- Li4TeSeO6 (#1), (1,1) superlattice: DFT-LDA conduction-band effective mass 1.03 m_0